Simulation summary

Formula  Space group  Method  Mass per unit volume [g/cc]  Formation energy with respect to competing phases [meV per atom]  Crystal binding energy relative to isolated atoms [eV atom⁻¹]  Electronic density of states at the Fermi level N(E$_F$) [per eV per atom]
CaY6O6N2  Fm-3m  r²SCAN  5.30  108  6.57  0.16